DFT results

Q: What does rev-vdW-DF2//r2SCAN+rVV10 give for SiH4 on partially silylated alpha-cristobalite SiO2(101) with 2.4 OSiMe3 and 2.4 OH per nm² (adsorbed as the whole molecule, 0.61 per square nanometre) (remark: not checked against measurements; one of several forms of this termination)?
A: The Ead (negative values indicate attraction to the surface) is -0.25 eV.